| compound | space group | system | method | remark | result |
|---|---|---|---|---|---|
| low quartz (SiO2) | - | fluorine substituting for oxygen complexed with magnesium substituting for silicon, ground-state structure at each charge state q | HSEsol | not checked against measurements | relaxation volume (charge -1, Fermi level at the valence band top) 18.8 Å³; relaxation volume (charge -1, Fermi level at the conduction band bottom) 2.1 Å³; slope of the formation energy with tensile biaxial strain in the (001) plane (charge -1, Fermi level at the valence band top) -84 meV/%; slope of the formation energy with tensile strain under uniaxial stress along [100] (charge -1, Fermi level at the valence band top, minimum over orientations) -58 meV/%; slope of the formation energy with tensile strain under uniaxial stress along [100] (charge -1, Fermi level at the valence band top, maximum over orientations) -1 meV/% |
| monoclinic HfO2 | P2_1/c | magnesium substituting for hafnium complexed with tantalum substituting for hafnium, charge 0, spin 1/2, about C1 symmetry, nucleus: Hf with 7 O at 2.04 to 2.23 Å, 2.23 Å from the atom with the most spin | DD-PBE0 on HSE06 geometries | this charge is never the stable one; the isotropic part lacks core polarization | isotropic ¹⁷⁷Hf hyperfine coupling a -15.1 MHz; axial ¹⁷⁷Hf hyperfine coupling b (A∥ = a + 2b) -0.70 MHz |